First-principles data

## α-cristobalite SiO2(101) with 2.4 OSiMe3 and 2.4 OH per nm², reaction O-H* + WF6 → O-WF5* + HF (first ligand exchange), 1.63 nm² cell
r²SCAN+rVV10 results
newly formed W–O bond distance in the final state: 1.84 Å

## monoclinic HfO2(-111) with hydroxyl coverages of 2.3 OH/nm² (terminal) and 2.3 OH/nm² (bridging), reaction O-W(NtBu)2(NMe2)* + H2O → O-W(NtBu)2(OH)* + HNMe2 (co-reactant's ligand exchange; following O-H* + W(NtBu)2(NMe2)2 → O-W(NtBu)2(NMe2)* + HNMe2; the grafted W is bonded to two O of the surface), 1.31 nm² slab cell
r²SCAN+rVV10 results
new W-O bond length in the product: 2.02 Å